Simulation summary

Na2PbPaCl8 [P2/m]
functional: HSE06
calculated min. direct gap: 3.39 eV

Zr5Ge2Te2 [Cmce]
functional: r2SCAN
zirconium 4d occupation number per atom: 3.3
zirconium 4d band centre (filled states only, Fermi level at zero): -2.25 eV
germanium 4s occupation number per atom: 1.3
germanium 4s band centre (filled states only, Fermi level at zero): -9.41 eV
germanium 4p occupation number per atom: 3.0
germanium 4p band centre (filled states only, Fermi level at zero): -3.35 eV